Computed values

Crystal & Symmetry & Case & Theory & Remark & Maximum zone-center phonon frequency (no LO-TO splitting) [cm-1] \\
\hline
ordered CdSnS$_{0.5}$SeTe$_{0.5}$ & No. 25 & - & PET-MAD-S 1.6 (machine-learned potential) & without LO-TO splitting & 203 \\
In$_2$Sc$_2$YN$_5$ & No. 8 & - & MACE-MPA-0 (machine-learned potential) & without LO-TO splitting & 552 \\
Al$_2$MgSe$_4$ & No. 82 & - & PET-OMat-S (machine-learned potential) & without LO-TO splitting & 364 \\
InCuMg$_2$ & No. 65 & - & LDA & without LO-TO splitting & 328 \\
InAl2P3 & I-4m2 & +1% uniaxial strain along [001] & PBEsol & without LO-TO splitting & 429 \\
AlZr$_4$ & No. 87 & - & HSE06 & without LO-TO splitting & 234 \\
Ca$_3$Se$_2$Te & No. 164 & at 2 GPa & PET-OMAD-S (machine-learned potential) & without LO-TO splitting & 257 \\
Ga$_3$BP$_4$ & No. 38 & - & GFN1-xTB (tight binding) & without LO-TO splitting & 494 \\